DFT results

compound, space group, case, method, remark, total reaction energy per atom removed [eV]
SnF4(001), -, "reaction Sn* + 4 F* + 3 Hacnac(g) → Sn vacancy + SnF(acnac)3(g) + 3 HF(g) (acnac = 4-iminopent-2-en-2-olate) at a top Sn atom (originally bonded to 6 F), 1.65 nm² cell", RPBE//r²SCAN+rVV10, r2SCAN+rVV10 missed its lab check on which materials etch, 2.42
fluorinated rutile SnO2(110) slab with 9.3 surface F per nm², -, "reaction Sn* + 4 F* + CH3SH(g) → Sn vacancy + SnF3(SCH3)(g) + HF(g) at a top Sn atom (originally bonded to 5 O and 1 F), 1.29 nm² surface cell", r²SCAN+rVV10, this method missed its lab check on which materials etch; sensitive to the slab's thickness, 5.61
CdF2 surface with (111) orientation, -, "reaction Cd* + 2 F* + 2 SiBr4(g) → Cd vacancy + CdBr2(g) + 2 SiFBr3(g) at a top Cd atom (originally bonded to 7 F), 1.50 nm² surface cell", HSE06-D3(BJ)//r²SCAN+rVV10, r2SCAN+rVV10 missed its lab check on which materials etch, 1.03
"(-111) crystal plane of beta-phase ZrF4, as a surface", -, "reaction Zr* + 4 F* + 4 Zn(C2H5)2(g) → Zr vacancy + Zr(C2H5)4(g) + 4 ZnF(C2H5)(g) at a top Zr atom (originally bonded to 6 F), 1.80 nm² surface cell", ωB97M-V//r²SCAN+rVV10, r2SCAN+rVV10 missed its lab check on which materials etch, 7.88
amorphous ZrF4, -, "reaction Zr* + 4 F* + pyridine(g) → Zr vacancy + ZrF4(py)(g) (py = pyridine) at a top Zr atom (originally bonded to 6 F), 1.39 nm² surface cell", RPBE//r²SCAN+rVV10, not checked against measurements; one site of one small amorphous model, 0.69
F-terminated m-ZrO2(-111) (18.0 F nm⁻²), -, "reaction Zr* + 4 F* + 2 Ga(NMe2)3(g) → Zr vacancy + ZrF2(NMe2)2(g) + 2 GaF(NMe2)2(g) at a top Zr atom (originally bonded to 6 F; already out on the surface, 6.4 Å from its lattice site), reconstructed surface, 1.33 nm² cell", r²SCAN+rVV10, "this method missed its lab check on which materials etch; the surface has many rebuilt forms, and lower ones may exist; the surface is metastable, as it has a lower form", 3.38
Al2O3 bulk, R-3c, etch reaction 1/2 Al2O3(s) + 3 HCl(g) + THF(g) → AlCl3(THF)(g) + 1.5 H2O(g), ωB97M-V//r²SCAN+rVV10, only r2SCAN+rVV10 has a lab check's verdict, -0.06
Cu2O bulk, Pn-3m, etch reaction 1/2 Cu2O(s) + HCl(g) + 2 CO(g) → CuCl(CO)2(g) + 0.5 H2O(g), HSE06-D3(BJ)//r²SCAN+rVV10, only r2SCAN+rVV10 has a lab check's verdict, -0.58
Ga2O3 bulk, C2/m, etch reaction 1/2 Ga2O3(s) + 3 HCl(g) + 2 N2H4(g) → GaCl3(N2H4)2(g) + 1.5 H2O(g), rev-vdW-DF2//r²SCAN+rVV10, only r2SCAN+rVV10 has a lab check's verdict, -2.42
HfF4 surface with (-111) orientation, -, "reaction Hf* + 4 F* + Hacac(g) → Hf vacancy + HfF3(acac)(g) + HF(g) at a top Hf atom (originally bonded to 6 F), 1.78 nm² surface cell", rev-vdW-DF2//r²SCAN+rVV10, r2SCAN+rVV10 missed its lab check on which materials etch, 2.17
CrF3 bulk, R-3c, etch reaction CrF3(s) + 3 CH4(g) → Cr(CH3)3(g) + 3 HF(g), HSE06-D3(BJ)//r²SCAN+rVV10, only r2SCAN+rVV10 has a lab check's verdict, 8.16
MgO bulk, Fm-3m, etch reaction MgO(s) + 2 HCl(g) + THF(g) → MgCl2(THF)(g) + H2O(g), rev-vdW-DF2//r²SCAN+rVV10, only r2SCAN+rVV10 has a lab check's verdict, 0.07